{"formula": "Th2LiN3", "sg": "Immm", "xc": "r2SCAN+rVV10", "ρ_calc [g/cm3]": 8.59, "atomisation energy per atom [eV per atom]": 6.40}
{"formula": "Ti3Tc2Ag7", "sg": "P4/mmm", "xc": "DFT-PBEsol", "ρ_calc [g/cm3]": 9.44, "total DOS at the Fermi energy [per eV per atom]": 0.38}
{"formula": "TiPd2", "sg": "I4/mmm", "xc": "DFT-PBEsol", "ρ_calc [g/cm3]": 9.68, "total DOS at the Fermi energy [per eV per atom]": 0.69}
{"formula": "LuRb3Ge3O9", "sg": "Cmcm", "xc": "DFT (r2SCAN)", "ρ_calc [g/cm3]": 4.48, "atomisation energy per atom [eV per atom]": 4.93}
{"formula": "CuInTe2", "sg": "I-42d", "xc": "DFT (r2SCAN)", "ρ_calc [g/cm3]": 5.94, "decomposition energy (negative if stable) [meV per atom]": -31, "atomisation energy per atom [eV per atom]": 3.07, "measured": "density 6.1 g/cm³ (chalcopyrite), cohesive energy 2.78 eV per atom (mass spectrometry)"}
{"formula": "ScLaSrO4", "sg": "Cmcm", "xc": "DFT (r2SCAN)", "ρ_calc [g/cm3]": 5.27, "decomposition energy (negative if stable) [meV per atom]": 459, "atomisation energy per atom [eV per atom]": 6.15}
{"formula": "Zr2N", "sg": "I41/amd", "xc": "DFT (r2SCAN)", "ρ_calc [g/cm3]": 6.62, "decomposition energy (negative if stable) [meV per atom]": 5, "atomisation energy per atom [eV per atom]": 6.76, "total DOS at the Fermi energy [per eV per atom]": 0.42}
{"formula": "SnAg2Br6", "sg": "P-31m", "xc": "r2SCAN+rVV10", "ρ_calc [g/cm3]": 5.15, "atomisation energy per atom [eV per atom]": 2.69}
{"formula": "TaBiO4", "sg": "P-1", "xc": "DFT (r2SCAN)", "ρ_calc [g/cm3]": 9.23, "decomposition energy (negative if stable) [meV per atom]": 9, "atomisation energy per atom [eV per atom]": 6.02, "measured": "TaBiO4 (phase not stated): density 9.149 g/cm³ (from XRD lattice parameters)"}
{"formula": "InAs", "xc": "r2SCAN+rVV10", "ρ_calc [g/cm3]": 5.60, "decomposition energy (negative if stable) [meV per atom]": -274, "atomisation energy per atom [eV per atom]": 3.21, "measured": "density 5.71 g/cm³ (sphalerite), cohesive energy 549 kJ/mol (zinc blende)"}
{"formula": "La4Ge3", "sg": "I-43d", "xc": "hybrid DFT (HSE06)", "ρ_calc [g/cm3]": 6.20, "decomposition energy (negative if stable) [meV per atom]": -45}
{"formula": "Zr3Si2", "sg": "P4/mbm", "xc": "DFT (r2SCAN)", "ρ_calc [g/cm3]": 5.85, "decomposition energy (negative if stable) [meV per atom]": -27, "atomisation energy per atom [eV per atom]": 6.21, "total DOS at the Fermi energy [per eV per atom]": 0.76, "measured": "density 5.86 g/cm³ (D5_a tetragonal)"}
{"formula": "Au4Ca3P4", "sg": "P-3m1", "xc": "r2SCAN+rVV10", "ρ_calc [g/cm3]": 7.70, "decomposition energy (negative if stable) [meV per atom]": 69, "atomisation energy per atom [eV per atom]": 4.05, "total DOS at the Fermi energy [per eV per atom]": 0.27}
{"formula": "NiCuTm2O6", "sg": "R3", "xc": "DFT (r2SCAN)", "ρ_calc [g/cm3]": 8.82, "decomposition energy (negative if stable) [meV per atom]": 84, "total DOS at the Fermi energy [per eV per atom]": 0.21}
{"formula": "SnKH3", "sg": "R3m", "xc": "DFT (r2SCAN)", "ρ_calc [g/cm3]": 2.57, "atomisation energy per atom [eV per atom]": 2.27}
{"formula": "La5NS4", "sg": "R-3m", "xc": "DFT (r2SCAN)", "ρ_calc [g/cm3]": 5.79, "decomposition energy (negative if stable) [meV per atom]": 24, "atomisation energy per atom [eV per atom]": 5.86, "total DOS at the Fermi energy [per eV per atom]": 0.45}